At the rev-vdW-DF2 level, Ti(N(CH3)2)2Cl2 adsorbed on Si-terminated C54-TiSi2(111) precovered with 8.8 Cl per nm² (slab cell with a surface area of 1.36 nm²) (remark: the surface itself rearranges; the layer rearranges into a lower form than its reference; the search may have missed a lower arrangement of the layer; may include a further rebuilding of the surface) shows a longest Ti-N bond length within the adsorbate of 1.88 Å, a longest C-N bond length within the adsorbate of 1.46 Å and a longest Ti-Cl bond length within the adsorbate of 2.27 Å.